We ran r2SCAN on Mn3GeC (#63) and found that its modulus of rigidity (G) is 83 GPa and its E is 205 GPa.

We ran r²SCAN+rVV10 on Mn4BaCs2P4 (#139) and found that its modulus of rigidity (G) is 26 GPa and its E is 62 GPa.

We ran r²SCAN+U on Ni2Sr2KO6 (#1) and found that its modulus of rigidity (G) is 59 GPa and its E is 149 GPa.

When Co2CaP2 (#129) is calculated with r2SCAN, the modulus of rigidity (G) is 70 GPa and the E is 178 GPa.

We ran r2SCAN on In2NiTe4 (#164) and found that its modulus of rigidity (G) is 12 GPa and its E is 31 GPa.

We ran r2SCAN on Ni2SrBaO4 (#139) and found that its modulus of rigidity (G) is 71.7 GPa and its E is 178 GPa.

When CoAlCrO4 (Imma) is calculated with r²SCAN+U, the modulus of rigidity (G) is 92 GPa and the E is 240 GPa.

When In3MoO6 (Ia-3) is calculated with r2SCAN, the modulus of rigidity (G) is 65 GPa and the E is 174 GPa.

When CrAgF7 (#14) is calculated with r²SCAN+U+rVV10, the modulus of rigidity (G) is 8 GPa and the E is 22 GPa.

We ran r2SCAN on VMnRuAl (F-43m) and found that its modulus of rigidity (G) is 106 GPa and its E is 261 GPa.

We ran r2SCAN on RhNiSe4 (#14) and found that its modulus of rigidity (G) is 54 GPa and its E is 135 GPa.

We ran r2SCAN on SrGa2GeSiO8 (P21/c) and found that its modulus of rigidity (G) is 33 GPa and its E is 85 GPa.

When Al3Mn (#139) is calculated with r2SCAN, the modulus of rigidity (G) is 73 GPa and the E is 168 GPa.

When V8AlN9 (#166) is calculated with r2SCAN, the modulus of rigidity (G) is 277.4 GPa and the E is 657 GPa.

When half-Heusler RuNbSb (#216) is calculated with r2SCAN, the modulus of rigidity (G) is 73 GPa and the E is 194 GPa.

We ran r²SCAN+U on VMnF7 (#12) and found that its modulus of rigidity (G) is 18 GPa and its E is 44 GPa.